First-principles data

the reaction CH3OH* + Cl* → CH3O* + HCl* on Mo(321) precovered with 7.2 Cl per nm², 1.11 nm² cell by rev-vdW-DF2 (remark: the barrier may be too high, as the path starts above the reactants' lowest state) => length of the breaking O-H bond in the transition state 1.41 angstrom, TS H···Cl distance (bond formation) 1.43 angstrom, magnitude of the imaginary frequency at the transition state in the rigid-slab approximation 160 1/cm, net adsorbate charge at the transition state from Bader analysis -0.58 e, E_ZPE(TS) − E_ZPE(IS) -0.10 eV
elementary step CH₃OH(ad) → CH₃O(ad) + H(ad) on acac-modified Ru(101̄5) (ligand density 1.8 nm⁻²), 1.69 nm² cell, acac: acetylacetonate by rev-vdW-DF2 (remark: the barrier may be too high, as the path starts above the reactants' lowest state) => length of the breaking O-H bond in the transition state 1.38 angstrom, magnitude of the imaginary frequency at the transition state in the rigid-slab approximation 1053 1/cm, net adsorbate charge at the transition state from Bader analysis -0.33 e, E_ZPE(TS) − E_ZPE(IS) -0.23 eV